Simulation summary

Calculations on polar orthorhombic (Pca21) HfO2 with Sn on 6.25% of the cation sites (ε_biax = 0%, (001) film, one Hf30Sn2O64 SQS, monodomain, axes: 1 long, 3 along P (P = 0 in fluorite)) with DFT-PBEsol (remark: not checked against measurements) yield a piezoelectric stress constant e33 of -1.54 C/m2, a piezoelectric stress constant e31 of -1.95 C/m2, a piezoelectric stress constant e32 of -1.51 C/m2, a piezoelectric stress constant e15 of -0.30 C/m2 and a piezoelectric stress constant e24 of 0.60 C/m2.

Calculations on vacancy-compensated Mg-doped Pca2₁ Hf0.75Zr0.25O2, Mg on 3.12% of cation sites and vacancies on 1.56% of O sites (fully relaxed (zero stress), one Hf23Zr8MgO63 SQS realization, single ferroelectric domain, Voigt axes 1 ∥ long lattice vector and 3 ∥ P counted from fluorite) with r2SCAN+rVV10 (remark: not checked against measurements) yield a piezoelectric stress constant e33 of -1.29 C/m2, a piezoelectric stress constant e31 of -1.40 C/m2, a piezoelectric stress constant e32 of -1.49 C/m2, a piezoelectric stress constant e15 of -0.22 C/m2 and a piezoelectric stress constant e24 of 0.64 C/m2.

With r2SCAN+rVV10, we obtain for anion-doped polar o-Hf0.5Zr0.5O2 with 3.12% of the anion sites occupied by C and 3.12% of the O sites vacant as charge compensation (fully relaxed (zero stress), one Hf16Zr16C2O60 SQS realization, single ferroelectric domain, Voigt axes 1 ∥ long lattice vector and 3 ∥ P counted from fluorite) (remark: not checked against measurements) a piezoelectric stress constant e33 of -0.80 C/m2, a piezoelectric stress constant e31 of -0.88 C/m2, a piezoelectric stress constant e32 of -1.12 C/m2, a piezoelectric stress constant e15 of -0.03 C/m2 and a piezoelectric stress constant e24 of 0.85 C/m2.

With DFT (r2SCAN), we obtain for wurtzite GaN with Zn on 25% of the cation sites and Sn on 25% of the cation sites (stress-free, one quasi-random Ga24Zn12Sn12N48 cell, single domain) (remark: not checked against measurements; the gap is narrow, which makes responses unsure) a piezoelectric stress constant e33 of 0.95 C/m2, a piezoelectric stress constant e31 of -0.46 C/m2, a piezoelectric stress constant e15 of -0.32 C/m2 and an e31,eff of a substrate-clamped thin film of -0.73 C/m2.